compound, space group, experiment, method, result
tetragonal LaInO, "P4/nmm, tetragonal", -, HSE06, ρ_calc 6.02 g/cm^3; decomposition energy ΔEd (compound minus competing phases) 90 meV/atom
ZrSi2-type LuGe2, -, -, PBEsol, ρ_calc 9.21 g/cm^3; decomposition energy ΔEd (compound minus competing phases) -14 meV/atom; density of states at the Fermi level 0.36 per eV per atom
SbTe2Se6, P-31m, -, r2SCAN+rVV10, ρ_calc 5.80 g/cm^3; decomposition energy ΔEd (compound minus competing phases) 32 meV/atom; energy of cohesion 2.73 eV per atom; density of states at the Fermi level 0.37 per eV per atom
tetragonal Cu2MgSiTe4, "I-42m, tetragonal", -, r2SCAN+rVV10, ρ_calc 5.23 g/cm^3; decomposition energy ΔEd (compound minus competing phases) 25 meV/atom; energy of cohesion 3.43 eV per atom
rhombohedral MoF3, "R-3c, rhombohedral", "density = 4.5 g/cm³ (VF3 type, rhombohedral, powder, X-ray)", r2SCAN, ρ_calc 4.47 g/cm^3; decomposition energy ΔEd (compound minus competing phases) -123 meV/atom; energy of cohesion 4.66 eV per atom
tetragonal Sc5Se4S, "I4/m, tetragonal", -, r2SCAN, ρ_calc 4.78 g/cm^3; decomposition energy ΔEd (compound minus competing phases) 36 meV/atom; energy of cohesion 5.19 eV per atom; density of states at the Fermi level 0.38 per eV per atom
rhombohedral Mg3Rh4Cd, "R-3m, rhombohedral", -, r2SCAN, ρ_calc 8.17 g/cm^3; decomposition energy ΔEd (compound minus competing phases) 17 meV/atom; energy of cohesion 3.87 eV per atom; density of states at the Fermi level 0.49 per eV per atom
rhombohedral Sr6YGa(BO3)6, "R-3, rhombohedral", -, r2SCAN, ρ_calc 4.40 g/cm^3; decomposition energy ΔEd (compound minus competing phases) -16 meV/atom; energy of cohesion 6.36 eV per atom
t-HfO2, -, "HfO2 (phase not stated): cohesive energy = 7.815 eV per atom (heats of formation); HfO2 (tetragonal, P42/nmc): density = 10010 kg/m³", r2SCAN, ρ_calc 10.50 g/cm^3; decomposition energy ΔEd (compound minus competing phases) 48 meV/atom; energy of cohesion 7.77 eV per atom
monoclinic Cs2SnSe3, "C2/m, monoclinic", -, r2SCAN+rVV10, ρ_calc 4.37 g/cm^3; decomposition energy ΔEd (compound minus competing phases) -29 meV/atom; energy of cohesion 3.28 eV per atom
cubic Cs2VCl6, "Fm-3m, cubic", -, r2SCAN, ρ_calc 3.22 g/cm^3; decomposition energy ΔEd (compound minus competing phases) -61 meV/atom; energy of cohesion 3.44 eV per atom
TlGaO2, Ima2, -, r2SCAN, ρ_calc 8.09 g/cm^3; decomposition energy ΔEd (compound minus competing phases) -17 meV/atom; energy of cohesion 4.22 eV per atom
MgBeSe2, Pna21, -, r2SCAN, ρ_calc 3.72 g/cm^3; decomposition energy ΔEd (compound minus competing phases) 38 meV/atom; energy of cohesion 3.81 eV per atom
orthorhombic WMo2NiB3, "Cmcm, orthorhombic", -, LDA, ρ_calc 11.12 g/cm^3; decomposition energy ΔEd (compound minus competing phases) 1 meV/atom; density of states at the Fermi level 0.34 per eV per atom
tetragonal Hf3Tc2Tl, "P4/mmm, tetragonal", -, r2SCAN, ρ_calc 13.68 g/cm^3; decomposition energy ΔEd (compound minus competing phases) -38 meV/atom; density of states at the Fermi level 0.45 per eV per atom
orthorhombic K2PtTe2, "Cmc21, orthorhombic", -, r2SCAN+rVV10, ρ_calc 5.38 g/cm^3; decomposition energy ΔEd (compound minus competing phases) 18 meV/atom; energy of cohesion 3.51 eV per atom
EuGd3S4, R-3m, -, r2SCAN, ρ_calc 6.93 g/cm^3; decomposition energy ΔEd (compound minus competing phases) 1 meV/atom; energy of cohesion 5.57 eV per atom; density of states at the Fermi level 0.42 per eV per atom
monoclinic CoP2O6, "C2/c, monoclinic", -, r2SCAN+U, ρ_calc 3.36 g/cm^3; decomposition energy ΔEd (compound minus competing phases) -37 meV/atom
Be2Si2As3P, C2, -, r2SCAN, ρ_calc 3.73 g/cm^3; decomposition energy ΔEd (compound minus competing phases) 4 meV/atom
rhombohedral MgMnGe2O6, "R3, rhombohedral", -, r2SCAN+U, ρ_calc 5.28 g/cm^3; decomposition energy ΔEd (compound minus competing phases) 17 meV/atom
orthorhombic BaSrMgP2, "Cmc21, orthorhombic", -, r2SCAN+rVV10, ρ_calc 3.66 g/cm^3; decomposition energy ΔEd (compound minus competing phases) 49 meV/atom; energy of cohesion 3.82 eV per atom
tetragonal Ta5GaSn2, "I4/mcm, tetragonal", -, r2SCAN, ρ_calc 13.90 g/cm^3; decomposition energy ΔEd (compound minus competing phases) 21 meV/atom; energy of cohesion 6.28 eV per atom; density of states at the Fermi level 0.56 per eV per atom
rhombohedral Sr2Rh3Zn, "R-3m, rhombohedral", -, r2SCAN, ρ_calc 7.97 g/cm^3; decomposition energy ΔEd (compound minus competing phases) -2 meV/atom; energy of cohesion 3.91 eV per atom; density of states at the Fermi level 0.54 per eV per atom
AcTaO4, Cmc21, -, r2SCAN+rVV10, ρ_calc 9.29 g/cm^3; decomposition energy ΔEd (compound minus competing phases) -92 meV/atom; energy of cohesion 7.51 eV per atom